Calculated properties

rev-vdW-DF2 run on bare Ir(111), ordered monolayer of the thiol C4H10S (R-SH → RS* + ½ H2, R = butyl), 4.49 molecules per nm², 2 per cell finished: number of gauche bonds in the tails = 0 per cell, mean number of bonds to the surface = 2.5 per molecule, mean bond length from the molecule's S to the surface's Ir = 2.46 Å
rev-vdW-DF2 run on bare wurtzite ZnO(10-10), ordered monolayer of the thiol C12H26S (R-SH → RS* + H*, R = dodecyl, H* on a surface anion), molecular coverage 3.98 nm⁻², 2 per periodic cell finished: number of gauche bonds in the tails = 0 per cell, mean number of bonds to the surface = 1.5 per molecule, mean bond length from the molecule's S to the surface's Zn = 2.35 Å
rev-vdW-DF2 run on unmodified ZrO₂(1̄11) in the monoclinic phase, ordered monolayer of the phosphonic acid C11H25O3P (R-PO(OH)2 → RPO3H* + H*, R = undecyl, H* on a surface anion), molecular coverage 4.51 nm⁻², 2 per periodic cell (remark: a proton has passed between the heads, so the equation gives their average form) finished: number of gauche bonds in the tails = 1 per cell, mean number of bonds to the surface = 1.5 per molecule, mean bond length from the molecule's O to the surface's Zr = 2.20 Å
rev-vdW-DF2 run on clean TiN(100), ordered monolayer of the phosphonic acid C18H39O3P (R-PO(OH)2 → RPO3* + H2, R = octadecyl), molecular coverage 3.74 nm⁻², 1 per periodic cell finished: number of gauche bonds in the tails = 0 per cell, mean number of bonds to the surface = 3 per molecule, mean bond length from the molecule's O to the surface's Ti = 1.99 Å
rev-vdW-DF2 run on clean copper (111) surface, ordered monolayer of the amine C4H11N (R-NH2 → RNH2*, R = butyl), molecular coverage 4.55 nm⁻², 1 per periodic cell finished: number of gauche bonds in the tails = 0 per cell, mean number of bonds to the surface = 1 per molecule, bond length from the molecule's N to the surface's Cu = 2.18 Å
rev-vdW-DF2 run on bare rutile SnO2(110), ordered monolayer of the thiol C4H10S (R-SH → RS* + H*, R = butyl, H* on a surface anion), molecular coverage 3.11 nm⁻², 2 per periodic cell (remark: sensitive to the slab's thickness) finished: number of gauche bonds in the tails = 0 per cell, mean number of bonds to the surface = 1 per molecule, mean bond length from the molecule's S to the surface's Sn = 2.50 Å
rev-vdW-DF2 run on clean cobalt (0001) surface, ordered monolayer of the thiol C4H10S (R-SH → RS* + ½ H2, R = butyl), molecular coverage 3.81 nm⁻², 1 per periodic cell finished: number of gauche bonds in the tails = 0 per cell, mean number of bonds to the surface = 3 per molecule, mean bond length from the molecule's S to the surface's Co = 2.22 Å
rev-vdW-DF2 run on TiO₂(101) (anatase, clean surface), ordered monolayer of the phosphonic acid C18H39O3P (R-PO(OH)2 → RPO3H* + H*, R = octadecyl, H* on a surface anion), molecular coverage 3.45 nm⁻², 2 per periodic cell finished: number of gauche bonds in the tails = 0 per cell, mean number of bonds to the surface = 1.5 per molecule, mean bond length from the molecule's O to the surface's Ti = 2.00 Å
rev-vdW-DF2 run on unmodified WO₃(001) in the monoclinic phase, ordered monolayer of the alcohol C10H5F17O (R-OH → RO* + H*, R = 1H,1H,2H,2H-perfluorodecyl, H* on a surface anion), molecular coverage 1.84 nm⁻², 1 per periodic cell (remark: protons moved, so the layer isn't quite the equation's product) finished: number of gauche bonds in the tails = 0 per cell, mean number of bonds to the surface = 1 per molecule, bond length from the molecule's O to the surface's W = 2.31 Å
rev-vdW-DF2 run on α-Al₂O₃ (surface orientation (0001), no adsorbates), ordered monolayer of the thiol C11H25NS (R-SH → RS* + H*, R = 11-aminoundecyl, H* on a surface anion), molecular coverage 3.41 nm⁻², 2 per periodic cell finished: number of gauche bonds in the tails = 0 per cell, mean number of bonds to the surface = 1 per molecule, mean bond length from the molecule's S to the surface's Al = 2.21 Å
rev-vdW-DF2 run on clean tantalum (110) surface, ordered monolayer of the phosphonic acid C8H19O3P (R-PO(OH)2 → RPO3H* + ½ H2, R = octyl), molecular coverage 4.35 nm⁻², 1 per periodic cell finished: number of gauche bonds in the tails = 0 per cell, mean number of bonds to the surface = 2 per molecule, mean bond length from the molecule's O to the surface's Ta = 2.13 Å
rev-vdW-DF2 run on α-quartz SiO2(0001) with 9.7 geminal silanols per nm², ordered monolayer of the aminosilane C12H29NSi (O-H* + R-SiMe2(NMe2) → O-SiMe2R* + HNMe2, R = octyl), 1.95 molecules per nm², 2 per cell finished: number of gauche bonds in the tails = 0 per cell, mean number of bonds to the surface = 1 per molecule, mean bond length from the molecule's Si to the surface's O = 1.70 Å
rev-vdW-DF2 run on unmodified HfO₂(1̄11) in the monoclinic phase, ordered monolayer of the alcohol C8H18O (R-OH → RO* + H*, R = octyl, H* on a surface anion), molecular coverage 4.58 nm⁻², 2 per periodic cell (remark: protons moved, so the layer isn't quite the equation's product) finished: number of gauche bonds in the tails = 0 per cell, mean number of bonds to the surface = 1 per molecule, mean bond length from the molecule's O to the surface's Hf = 2.17 Å
rev-vdW-DF2 run on Si(100)-(2×1):H with one H per dimer Si, ordered monolayer of the alkene C14H28 (Si-H* + R-CH=CH2 → Si-CH2CH2R*, R = dodecyl), molecular coverage 3.38 nm⁻², 2 per periodic cell finished: number of gauche bonds in the tails = 0 per cell, mean number of bonds to the surface = 1 per molecule, mean bond length from the molecule's C to the surface's Si = 1.92 Å
rev-vdW-DF2 run on bare Mo(110), ordered monolayer of the phosphonic acid C12H27O3P (R-PO(OH)2 → RPO3* + H2, R = dodecyl), 4.77 molecules per nm², 1 per cell finished: number of gauche bonds in the tails = 0 per cell, mean number of bonds to the surface = 3 per molecule, mean bond length from the molecule's O to the surface's Mo = 2.04 Å
rev-vdW-DF2 run on bare W(110), ordered monolayer of the sulfonic acid C8H18O3S (R-SO3H → RSO3* + ½ H2, R = octyl), 4.04 molecules per nm², 2 per cell finished: number of gauche bonds in the tails = 0 per cell, mean number of bonds to the surface = 3 per molecule, mean bond length from the molecule's O to the surface's W = 2.25 Å